## Sr8AsP5 (#82), neutral P vacancy (site 2 of 2), 28 atoms per supercell
hybrid DFT (HSE06) results
D(E) averaged from about 0.4 eV below to about 0.4 eV above EF: 0.397 states/eV per atom

## Rb2GeClBr3 (#71), neutral Cl vacancy, 35 atoms per supercell
DFT (r2SCAN) results
total magnetic moment per cell: 1 Bohr magnetons
highest spin magnetic moment among all atomic sites: 0.128 Bohr magnetons

## Cu2GeSe3 (Cmc21), (010) surface, 10.1 Å film
DFT (r2SCAN) results
CBM depth below vacuum: 4.56 eV

## Al3RhRu2(10-10) (#164), t_film = 10.9 Å
mBEEF results
D(E) averaged from about 0.2 eV below to about 0.2 eV above EF: 0.490 states/eV per atom

## Sc4Ir3Ag (R-3m)
DFT (PBEsol) results
C33: 245.7 GPa
C44: 46.45 GPa
Hill-averaged Poisson ratio: 0.354
polycrystalline longitudinal sound velocity: 4.561 km/s
aggregate shear-wave velocity VS: 2.167 km/s
Debye temperature derived from elastic moduli: 282.9 K

## Ni3Pd3Co2 (#8), substitutional Ag impurity at the Pd site (next to 2 Co, 5 Ni and 5 Pd), 1 of 9 replaced
vdW-DF2 results
remark: doubtful: it includes the strain energy of another functional's geometry
energy of substitution: 0.37 eV

## LuAlSi (Cmcm)
DFT (r2SCAN) results
D(E) averaged from about 0.4 eV below to about 0.4 eV above EF: 0.272 states/eV per atom

## Fe3Co2Pt3Ni4 (Pmm2), Pd substituting for Ni (next to 4 Fe, 2 Ni and 6 Pt), 1 in 16
DFT (r2SCAN) results
energy of substitution: 0.18 eV